Simulation summary

When Ti9B2N8 (R-3m) is calculated with DFT-r2SCAN, the ratio of the second-largest to the largest principal plasma energy is 1, the fraction of incident solar radiation absorbed by a flat surface is 31 %, the visible light transmittance of a film 10 nm thick is 56 %, the −Re(ε)/Im(ε) at a wavelength of 633 nm is 1.23, the reflectance (633 nm) is 66 % and the reflectance contrast between polarisations at 633 nm is 13 points.
We ran DFT-r2SCAN on Pb3InCa4 (Im-3m) and found that its ratio of the second-largest to the largest principal plasma energy is 1, its fraction of incident solar radiation absorbed by a flat surface is 26 %, its visible light transmittance of a film 10 nm thick is 55 %, its −Re(ε)/Im(ε) at a wavelength of 800 nm is 2.47, its reflectance (800 nm) is 86 % and its reflectance contrast between polarisations at 800 nm is 0 points.
We ran DFT-r2SCAN on Pt3La8Te5 (R-3m) and found that its ratio of the second-largest to the largest principal plasma energy is 1, its fraction of incident solar radiation absorbed by a flat surface is 59 %, its visible light transmittance of a film 10 nm thick is 69 %, its −Re(ε)/Im(ε) at a wavelength of 633 nm is 0.00, its reflectance (633 nm) is 18 % and its reflectance contrast between polarisations at 633 nm is 7 points.
We ran r2SCAN+rVV10 on Ba3NTe (P63/mmc) and found that its ratio of the second-largest to the largest principal plasma energy is 1, its fraction of incident solar radiation absorbed by a flat surface is 70 %, its visible light transmittance of a film 200 nm thick is 6 %, its −Re(ε)/Im(ε) at a wavelength of 555 nm is 0.00, its reflectance (555 nm) is 21 % and its reflectance contrast between polarisations at 555 nm is 8 points.
We ran DFT-r2SCAN on Pb4Er10C3 (I4/mmm) and found that its ratio of the second-largest to the largest principal plasma energy is 1, its fraction of incident solar radiation absorbed by a flat surface is 54 %, its visible light transmittance of a film 200 nm thick is 0.00 %, its −Re(ε)/Im(ε) at a wavelength of 555 nm is 0.00, its reflectance (555 nm) is 47 % and its reflectance contrast between polarisations at 555 nm is 2 points.
We ran DFT-r2SCAN on PdNa3 (Pnma) and found that its ratio of the second-largest to the largest principal plasma energy is 0.94, its fraction of incident solar radiation absorbed by a flat surface is 30 %, its visible light transmittance of a film 10 nm thick is 53 %, its −Re(ε)/Im(ε) at a wavelength of 633 nm is 1.04, its reflectance (633 nm) is 65 % and its reflectance contrast between polarisations at 633 nm is 5 points.
We ran DFT-r2SCAN on Na2Au2Zn (I4/mmm) and found that its ratio of the second-largest to the largest principal plasma energy is 0.52, its fraction of incident solar radiation absorbed by a flat surface is 27 %, its visible light transmittance of a film 10 nm thick is 87 %, its −Re(ε)/Im(ε) at a wavelength of 633 nm is 10.42, its reflectance (633 nm) is 77 % and its reflectance contrast between polarisations at 633 nm is 30 points.
We ran r2SCAN+rVV10 on ZnCu2GeTe4 (I-42m) (remark: only rough, in a semimetal) and found that its ratio of the second-largest to the largest principal plasma energy is 1.
We ran DFT-r2SCAN on ScBiS2 (C2/c) and found that its ratio of the second-largest to the largest principal plasma energy is 0.90, its fraction of incident solar radiation absorbed by a flat surface is 56 %, its visible light transmittance of a film 200 nm thick is 0.00 %, its −Re(ε)/Im(ε) at a wavelength of 555 nm is 0.00, its reflectance (555 nm) is 37 % and its reflectance contrast between polarisations at 555 nm is 19 points.
We ran DFT-r2SCAN on Ti3W4Si4N13 (P-3m1) and found that its ratio of the second-largest to the largest principal plasma energy is 1, its fraction of incident solar radiation absorbed by a flat surface is 62 %, its visible light transmittance of a film 200 nm thick is 0.00 %, its −Re(ε)/Im(ε) at a wavelength of 555 nm is 0.00, its reflectance (555 nm) is 28 % and its reflectance contrast between polarisations at 555 nm is 11 points.
We ran DFT-r2SCAN on ordered Sr0.4Ca0.6Si (Cmcm) and found that its ratio of the second-largest to the largest principal plasma energy is 0.71, its fraction of incident solar radiation absorbed by a flat surface is 63 %, its visible light transmittance of a film 10 nm thick is 34 %, its −Re(ε)/Im(ε) at a wavelength of 250 nm is 0.33, its reflectance (250 nm) is 46 % and its reflectance contrast between polarisations at 250 nm is 13 points.
We ran DFT-r2SCAN on IrRh8Ru2V (P4/mmm) and found that its ratio of the second-largest to the largest principal plasma energy is 1, its fraction of incident solar radiation absorbed by a flat surface is 20 %, its visible light transmittance of a film 10 nm thick is 8 %, its −Re(ε)/Im(ε) at a wavelength of 633 nm is 0.78, its reflectance (633 nm) is 79 % and its reflectance contrast between polarisations at 633 nm is 1 points.
When Hg2Mg3Sr (P6/mmm) is calculated with DFT-r2SCAN, the ratio of the second-largest to the largest principal plasma energy is 0.80, the fraction of incident solar radiation absorbed by a flat surface is 26 %, the visible light transmittance of a film 10 nm thick is 33 %, the −Re(ε)/Im(ε) at a wavelength of 350 nm is 0.90, the reflectance (350 nm) is 60 % and the reflectance contrast between polarisations at 350 nm is 5 points.
We ran DFT-r2SCAN on orthorhombic lanthanum titanium trioxide (Pnma) (remark: only rough, in a semimetal) and found that its ratio of the second-largest to the largest principal plasma energy is 0.93.
We ran DFT-r2SCAN on Bi2Te (P-3m1) (remark: only rough, in a semimetal) and found that its ratio of the second-largest to the largest principal plasma energy is 1.
When Zr5Te4 (I4/m) is calculated with DFT-r2SCAN, the ratio of the second-largest to the largest principal plasma energy is 1, the fraction of incident solar radiation absorbed by a flat surface is 50 %, the visible light transmittance of a film 10 nm thick is 41 %, the −Re(ε)/Im(ε) at a wavelength of 633 nm is 0.06, the reflectance (633 nm) is 47 % and the reflectance contrast between polarisations at 633 nm is 11 points.
When W3TiN6 (P63/mcm) is calculated with DFT-r2SCAN (remark: only rough, in a semimetal), the ratio of the second-largest to the largest principal plasma energy is 1.
We ran DFT-r2SCAN on divanadium hydride (V2H) (P42/mnm) and found that its ratio of the second-largest to the largest principal plasma energy is 0.80, its fraction of incident solar radiation absorbed by a flat surface is 40 %, its visible light transmittance of a film 10 nm thick is 19 %, its −Re(ε)/Im(ε) at a wavelength of 633 nm is 0.00, its reflectance (633 nm) is 56 % and its reflectance contrast between polarisations at 633 nm is 3 points.
When Na8PdGa (P4/nmm) is calculated with DFT-r2SCAN, the ratio of the second-largest to the largest principal plasma energy is 1, the fraction of incident solar radiation absorbed by a flat surface is 12 %, the visible light transmittance of a film 10 nm thick is 71 %, the −Re(ε)/Im(ε) at a wavelength of 633 nm is 4.18, the reflectance (633 nm) is 87 % and the reflectance contrast between polarisations at 633 nm is 6 points.
We ran DFT-r2SCAN on Ti4Ge2N7 (R3m) and found that its ratio of the second-largest to the largest principal plasma energy is 1, its fraction of incident solar radiation absorbed by a flat surface is 64 %, its visible light transmittance of a film 200 nm thick is 0.00 %, its −Re(ε)/Im(ε) at a wavelength of 555 nm is 0.00, its reflectance (555 nm) is 36 % and its reflectance contrast between polarisations at 555 nm is 4 points.
When Co3GeSi5 (P4/nmm) is calculated with DFT-r2SCAN, the ratio of the second-largest to the largest principal plasma energy is 1, the fraction of incident solar radiation absorbed by a flat surface is 43 %, the visible light transmittance of a film 10 nm thick is 52 %, the −Re(ε)/Im(ε) at a wavelength of 555 nm is 0.00, the reflectance (555 nm) is 28 % and the reflectance contrast between polarisations at 555 nm is 1 points.
We ran DFT-r2SCAN on NaCl-type yttrium monotelluride and found that its ratio of the second-largest to the largest principal plasma energy is 1, its fraction of incident solar radiation absorbed by a flat surface is 42 %, its visible light transmittance of a film 10 nm thick is 78 %, its −Re(ε)/Im(ε) at a wavelength of 633 nm is 0.82, its reflectance (633 nm) is 48 % and its reflectance contrast between polarisations at 633 nm is 0 points.
When Ti6ON (P-31c) is calculated with DFT-r2SCAN, the ratio of the second-largest to the largest principal plasma energy is 0.52, the fraction of incident solar radiation absorbed by a flat surface is 45 %, the visible light transmittance of a film 10 nm thick is 22 %, the −Re(ε)/Im(ε) at a wavelength of 633 nm is 0.00, the reflectance (633 nm) is 55 % and the reflectance contrast between polarisations at 633 nm is 4 points.
When Y2NH2 (P-3m1) is calculated with r2SCAN+D4, the ratio of the second-largest to the largest principal plasma energy is 0.85 and the fraction of incident solar radiation absorbed by a flat surface is 67 %.